Formula & Space group & Functional & Calculated electronic band gap [eV] \\
\hline
Y2SnSe & I4_1/amd & HSE & 0.00 \\